rev-vdW-DF2 on r2SCAN+rVV10 geometries predicts that the reaction Al-O + H2O → Al-OH + H-O of one molecule with one Al-O bond in HfAl₂O₅ in non-crystalline form (one scissile bond of 1.73 Å chosen for a low-energy transition state and product, 4 O around the attacked Al, 3 Al around the leaving O at 116° and 125° to the scissile bond) (remark: not checked against measurements; a learned potential made the glass; the search is unsure in glasses with a metal) has an energy of the unreacted molecule adjacent to the bond vs. the isolated molecule and guest-free glass of 0.27 eV.
RPBE//rev-vdW-DF2 predicts that CH3CCC(CH3)O adsorbed on Mo(110) (remark: the same calculation in rev-vdW-DF2 missed its lab check) has an E_ads (negative if bound) of -3.30 eV and a formation energy referenced to gas-phase CH₄, H₂O and H₂ of 4.58 eV.
rev-vdW-DF2 predicts that SiCl₃CH₃(ads) on Ru(0001) (remark: this method missed its lab check) has an E_ads (negative if bound) of -0.66 eV and a reaction energy of formation from gaseous CH₄, SiH₄, HCl and H₂ of -3.04 eV.
CCSD(T)//ωB97X-D3(BJ) gives the gas-phase dissociative ionization e⁻ + SnCp(OH) → Sn(OH) + Cp⁺ + 2 e⁻ (remark: not checked against measurements) a 0 K thermochemical limit for the reaction of 11.14 eV.
r2SCAN+rVV10 predicts that the etch step (*N)2SiF2 + HF(g) → (*N)SiF3 + *NH (HF breaking the Si-N back bond, with a neighbouring group of the surface as the proton's relay; once the site has reacted with 1 HF) on amorphous Si₃N₄ substrate covered with NH₂ at 4.3 per nm² and NH at 4.3 per nm² (site: Si, initial bonds: F 1.59 Å, F 1.61 Å, N 1.73 Å, N 1.75 Å, bond broken: 1.73 Å, cell area: 1.16 nm²) (remark: one patch of a glass that a learned potential made; one site of one small amorphous model; the surface is metastable, as it has a lower form) has a highest occupied level of the slab relative to the vacuum level before reaction of -4.89 eV and a lowest unoccupied level of the slab relative to the vacuum level before reaction of -0.87 eV.
HSE06 hybrid DFT predicts that Al on N's site in wurtzite AlN (P63mc) (charge +3, spin 1/2, about C1 symmetry, nucleus: Al with 4 N at 1.87 to 1.91 Å, 4.68 Å from the atom with the most spin) (remark: this charge is never the stable one) has a ²⁷Al CQ of -3.69 MHz, a quadrupole asymmetry parameter of 0.83, a net spin within the atom's Voronoi cell of 0.010 electrons, a local s-channel spin population (PAW-sphere projection) of 0.003 electrons, a p-projected spin magnetization within the atom's PAW sphere of 0.004 electrons and a d-orbital spin population in the atom's PAW sphere of 0.001 electrons.
B2GP-PLYP-D3(BJ)//ωB97X-D3(BJ) predicts that the gas-phase dissociative electron attachment e⁻ + ZnCl(NEtMe) → Zn(NEtMe)⁻ + Cl (remark: not checked against measurements) has a 0 K thermochemical limit for the reaction of 3.26 eV.
r2SCAN+rVV10 gives W/Ir(111) (single adatom) (remark: this method missed its lab check on barriers) a lowest hopping diffusion barrier of 0.668 eV.
rev-vdW-DF2 predicts that the reaction AlCl4* → AlCl3* + Cl* on Al-terminated γ-TiAl(110) has a transition-state Al–Cl bond length for the bond being broken of 2.80 Å, a TS imaginary mode frequency with a frozen slab (absolute value) of 57 1/cm, a net Bader charge of the adsorbate at the transition state of -2.12 e and a zero-point energy correction to the forward activation energy of 0.00 eV.
r2SCAN (VASP) predicts that Al on Ge's site at the coherent twin boundary on (111) in Ge (Fd-3m) (charge 0, with its carrier, as in a heavily doped crystal) (remark: not checked against measurements) has a segregation energy at the site closest to the fault plane (negative = bound) of -0.009 eV.
r2SCAN+rVV10 predicts that wurtzite-structure AlN containing 16.7 at.% zinc and 16.7 at.% hafnium relative to total cations ((0001) film, equibiaxial strain +3%, one SQS realization (Al₃₂Zn₈Hf₈N₄₈), single polarization domain) (remark: this method missed its lab check) has a piezoelectric charge constant d33,f of a clamped film, perpendicular to the film plane of 15.34 pm/V.
optB88-vdW//rev-vdW-DF2 predicts that the reaction cyclo[CH(SiCl2)CHCHCHCH]* → cyclo[CH(SiCl)CHCHCHCH]* + Cl* on Si-terminated hexagonal MoSi2(10-11) (remark: not checked against measurements) has a ΔE_rxn (species adsorbed separately) of -0.37 eV.
ωB97M-V without VV10//ωB97X-D3(BJ) gives gaseous SnF2I (name: difluoroiodotin) (remark: not checked against measurements) an electronic contribution to the mean static polarizability of 11.2 Å3.
r2SCAN meta-GGA predicts that an O atom (bonded to 1 In and 3 Zn; 3.04 Å from the defect) at an O vacancy (charge 0; the missing O was bonded to 4 Zn; nearest metals Zn at 1.7 Å, Zn at 1.8 Å, Zn at 2.0 Å, Zn at 2.1 Å and Zn at 2.8 Å) in amorphous In-Ga-Zn oxide (In:Ga:Zn = 1:1:4) (remark: such values missed their lab check; a learned potential made the glass) has an electric quadrupole coupling constant C_Q of the O-17 nucleus of -3.81 MHz and a η (EFG) of 0.30.
r2SCAN + T-matrix and Boltzmann transport gives Ca substituting for Ge in zinc-blende GeSi (chemically ordered cell, 1E20 defects/cc, each of charge -2, Ca relaxes away from the substitutional site, carrier scattering of phonons omitted) (remark: this method missed its lab check on dopants that give free carriers; the real, disordered material conducts heat much less well; rough, as an atom is too loosely held to be harmonic) a phonon thermal conductivity degradation (T = 300 K) of 78 % and a defect-induced thermal resistivity at 300 K of 27 m K/kW.
TASK on r2SCAN geometries gives the R3m phase of InGaZnO₄ with antimony impurities occupying 6.25% of the gallium lattice sites (7.7×10²⁰ per cm³) (Ga/Zn layer-ordered crystal, periodic neutral dopants, pristine r2SCAN cell, no SOC) (remark: not checked against measurements) a calculated mean energy of the Sb s level in the gap (above the valence band edge) of 1.91 eV, a calculated bottom of the Sb s level in the gap (above the valence band edge) of 1.71 eV, a calculated top of the Sb s level in the gap (above the valence band edge) of 1.96 eV, a filling of the Sb s level in the gap of 100 % and a share on Sb of the Sb s level in the gap of 32 %.